Calculated properties

According to PET-MAD-S 1.6 (machine-learned potential), PbSnO3 (R-3) (remark: doubtful: it relaxed to a cell whose proportions differ from the given one's by over 8%) has a shear modulus (Hill average) of 23.33 GPa, a Young's modulus (Hill average) of 58.55 GPa, an elastic constant C11 of 150.6 GPa, an elastic constant C12 of 60.03 GPa, an elastic constant C13 of 20.56 GPa and an elastic constant C33 of 21.35 GPa.

At the GFN1-xTB (tight binding) level, Ag<sub>8</sub>Ge (I4/mmm, No. 139) shows a shear modulus (Hill average) of 16.72 GPa, a Young's modulus (Hill average) of 47.71 GPa, an elastic constant C11 of 123.9 GPa, an elastic constant C12 of 93.04 GPa, an elastic constant C13 of 104.8 GPa and an elastic constant C33 of 120.5 GPa.

According to PET-OMat-S (machine-learned potential), NiPt<sub>2</sub>Si<sub>3</sub> (R3m, No. 160) has a shear modulus (Hill average) of 21.53 GPa, a Young's modulus (Hill average) of 61.66 GPa, an elastic constant C11 of 174.7 GPa, an elastic constant C12 of 140.5 GPa, an elastic constant C13 of 127.0 GPa and an elastic constant C33 of 231.8 GPa.

At the PET-OMAD-S (machine-learned potential) level, Ga<sub>4</sub>Ag<sub>5</sub> (I4/mmm, No. 139) shows a shear modulus (Hill average) of 6.27 GPa, a Young's modulus (Hill average) of 18.37 GPa, a Poisson's ratio (Hill average) of 0.465, a longitudinal speed of sound in a polycrystal of 3.224 km/s, a transverse speed of sound in a polycrystal of 0.828 km/s and an elastic Debye temperature of 110.5 K.

According to PET-OMAD-S+D3(BJ) (machine-learned potential), In<sub>4</sub>Ga<sub>2</sub>As<sub>3</sub>Sb<sub>3</sub> (P3m1, No. 156) has a shear modulus (Hill average) of 20.98 GPa, a Young's modulus (Hill average) of 55.34 GPa, an elastic constant C11 of 78.19 GPa, an elastic constant C12 of 34.49 GPa, an elastic constant C13 of 33.75 GPa and an elastic constant C33 of 100.0 GPa.

At the PET-OMAD-S (machine-learned potential) level, LuLiSn2 (P4/nmm) (on the lattice of LuZnSn2) shows a shear modulus (Hill average) of 28.14 GPa, a Young's modulus (Hill average) of 72.56 GPa, an elastic constant C11 of 92.22 GPa, an elastic constant C12 of 63.92 GPa, an elastic constant C13 of 38.21 GPa and an elastic constant C33 of 68.48 GPa.

According to MACE-MPA-0 (machine-learned potential), Co<sub>2</sub>La<sub>2</sub>Ge (R-3m, No. 166) (remark: doubtful: the cell is unstable against strain in DFT) has a shear modulus (Hill average) of 22.38 GPa, a Young's modulus (Hill average) of 59.05 GPa, an elastic constant C11 of 113.2 GPa, an elastic constant C12 of 38.53 GPa, an elastic constant C13 of 31.31 GPa and an elastic constant C33 of 74.16 GPa.

According to PET-OMat-S (machine-learned potential), Al<sub>3</sub>In<sub>4</sub>NAs<sub>6</sub> (R3m, No. 160) has a shear modulus (Hill average) of 30.56 GPa, a Young's modulus (Hill average) of 78.34 GPa, an elastic constant C11 of 102.4 GPa, an elastic constant C12 of 38.81 GPa, an elastic constant C13 of 33.46 GPa and an elastic constant C33 of 123.2 GPa.